{"compound": "2×1-reconstructed Si(100) slab with both atoms of every dimer singly H-terminated", "system": "C atom (in C5H13O2Si; bonded to 3 H and O; one of 2 alike) of the adsorbed product of the step Si-H* + Si(nPr)(OMe)3 → Si-Si(nPr)(OMe)2* + MeOH, coverage 0.85 per nm²", "method": "PBEsol ΔSCF on r2SCAN+rVV10 geometries", "remark": "not checked against measurements; the product may have lower forms", "core-level C 1s binding-energy shift (relative to C bonded to 3 H and O in gaseous Si(nPr)(OMe)3, a mean over 3 such atoms) [eV]": -1.31}